{"formula": "ScW2", "sg": "Fd-3m", "case": "(331) surface", "xc": "DFT (r2SCAN)", "surface energy σ [J/m2]": 2.6}
{"formula": "PdNa₂P", "sg": "Cmcm, no. 63", "case": "(110) facet", "xc": "r2SCAN+rVV10", "surface energy σ [J/m2]": 0.6}
{"formula": "Sr5Ti5O13", "sg": "P-1", "case": "(10-1) surface", "xc": "DFT (r2SCAN)", "surface energy σ [J/m2]": 1.2}
{"formula": "SrPdIn2", "sg": "Cmcm", "case": "(010) surface", "xc": "r2SCAN+rVV10", "surface energy σ [J/m2]": 0.8}